Computed values

According to optB88-vdW, Te substituting for Zr in ZrO2 (P42/nmc) (1 in 8) (remark: doubtful: it includes the strain energy of another functional's geometry) has a substitution energy of 8.99 eV. According to GGA-PBEsol, the neutral Vac_Pt defect (site 4 of 5) in PdPt14Mn (P4/mmm, no. 123) (32-atom cell) has a density of states within about 0.4 eV of the Fermi level of 1.304 states/eV per atom, a spin polarisation near the Fermi level of 9.99 % and a largest spin moment on one atom of 3.689 μB. At the GGA-PBEsol level, a (10-11) slab of Sn3Pt2 (R-3c, no. 167) (11.1 Å film) shows a surface energy of 1.09 J/m². At the r2SCAN meta-GGA level, a neutral Rb vacancy in RbGeF2Cl (P21/m) (40-atom cell) shows a mean outward shift of the defect site's first shell of neighbours of 0.290 Å. According to AM05, Li4S3OH4 (Pm, no. 6) has a hole mass (harmonic mean over directions) of 0.942 m_e. At the HISS level, a two-dimensional crystal of WNbS3Se shows a density of states within about 0.4 eV of the Fermi level of 0.266 states/eV per atom. According to DFT-LDA, Bi8PdZnRh2 (I4/mmm, no. 139) (remark: doubtful) has a density of states within about 0.4 eV of the Fermi level of 0.379 states/eV per atom. According to optPBE-vdW, the (0001) surface of MnAu3 (P63/mmc) (4.7 Å film) (remark: not the ground state) has a net moment of 1.12 μB per atom. At the GGA-PBEsol level, the Ge_P defect in Zn4P6N12O (I-43m, no. 217) (1 in 12) shows a net spin moment of the cell of 1 μB and a largest spin moment on one atom of 0.070 μB. At the HSE06 hybrid DFT level, a (11-20) slab of Co2VSi3 (R3m, no. 160) (3.7 Å film) shows a density of states within about 0.2 eV of the Fermi level of 0.340 states/eV per atom. According to HSE06 hybrid DFT, the neutral La_Ba defect in RuLaBa2O6 (R-3, no. 148) (30-atom cell, from the pure elements) (remark: not the ground state; doubtful: it includes the strain energy of another functional's geometry) has a defect formation energy of -1.20 eV. At the HSE06 hybrid DFT level, the (100) surface of TiRu4Ge3 (I4/mmm) (10.6 Å film) shows a work function of 4.71 eV.